compound  space group  system  method  remark  result
TiSiC2  P63mc  -  PBEsol  -  reciprocal of the direction-averaged inverse hole effective mass 0.716 m_e
KCNS  Pbcm  -  r²SCAN  doubtful  reciprocal of the direction-averaged inverse hole effective mass 1.477 m_e
LaSbO3  P21/m  -  LDA  doubtful  reciprocal of the direction-averaged inverse hole effective mass 1.914 m_e
Cs2SnSe3  C2/m  -  PBEsol  doubtful  reciprocal of the direction-averaged inverse hole effective mass 1.414 m_e
Li7VO6  R3  -  PBE  -  reciprocal of the direction-averaged inverse hole effective mass 1.089 m_e
Mg2Zn3O5  R3m  -  PBEsol  -  reciprocal of the direction-averaged inverse hole effective mass 0.744 m_e
Sc3Zn2InO8  Cm  -  PBE  -  reciprocal of the direction-averaged inverse hole effective mass 1.047 m_e
tin tetrafluoride (SnF4)  I4/mmm  biaxially strained by -0.8% in the (001) plane  LDA  -  reciprocal of the direction-averaged inverse hole effective mass 2.763 m_e; E_strained − E_unstrained 2.308 meV/atom; average in-plane normal stress (+ tensile, − compressive) -2.756 GPa
InAl4P5  R3m  +1% [0001] uniaxial strain, lateral dimensions fixed  PBEsol  -  reciprocal of the direction-averaged inverse hole effective mass 0.356 m_e; E_strained − E_unstrained 1.020 meV/atom; σ (uniaxial, tension positive) 1.558 GPa
GeAl2HfO6  P4/mmm  -  PBE  -  reciprocal of the direction-averaged inverse hole effective mass 2.215 m_e; arithmetic mean of the Voigt and Reuss shear moduli 117.7 GPa; modulus of elasticity (Hill average) 295.3 GPa; c11 366.8 GPa; c12 128.7 GPa
ScInO3  R32  biaxially strained by +2% in the (0001) plane  mBJ  -  reciprocal of the direction-averaged inverse hole effective mass 1.792 m_e
NbS2Cl2  C2/m  -  PBE+D3(BJ)  doubtful  reciprocal of the direction-averaged inverse hole effective mass 2.190 m_e
Li2TeO4  Cmcm  -  revPBE  doubtful  reciprocal of the direction-averaged inverse hole effective mass 2.521 m_e
GeSi3O8  C2/m  biaxially strained by +1% in the (001) plane  PBE  -  reciprocal of the direction-averaged inverse hole effective mass 1.323 m_e
GaAl2N3  C222  -  LDA  -  reciprocal of the direction-averaged inverse hole effective mass 0.614 m_e
ZrO2  Pca21  -  PBEsol  -  reciprocal of the direction-averaged inverse hole effective mass 1.930 m_e